Calculated properties

## TiTaGe (P4/nmm)
PET-OMat-S (machine-learned potential) results
minimum optical phonon frequency ω_min at the Γ point (imaginary modes negative): 101.2 cm-1